Calculated properties

Calculations on YSb2O4Cl in No. 123 with BLYP+U yield a hole effective mass (harmonic mean over directions) of 1.014 mₑ.

With PBEsol, we obtain for La2Zn2Cu in No. 12 a Debye temperature Θ_D from the average sound velocity of 179.3 K.